amorphous SiO2 film surface with an areal OH density of 4.1/nm², tetrakis(dimethylamido)titanium adsorbed on a full inhibitor layer of bis(dimethylamino)dimethylsilane (bound by SiMe2(NMe2)2 + H* → SiC4H12N* + C2H7N; 2.1 per nm²), less one molecule per cell,, 1.45 nm² supercell
functional: HSE06-D3(BJ)//r2SCAN+rVV10
remark: not checked against measurements; one patch of a glass that a learned potential made; the reference layer relaxed to a lower form; the slab has a lower form
molecular adsorption energy (negative if bound): -0.81 eV